Simulation summary

Na2InSn [P63/mmc] by MACE-MPA-0 (machine-learned potential) => volume per atom 29.5 Å^3/atom